| formula | space group | functional | wavelength (dip in reflectance) [nm] | reflectance (dip in reflectance) [%] |
|---|---|---|---|---|
| Mg3Ga4Al | Pmma | r2SCAN | 510 | 80 |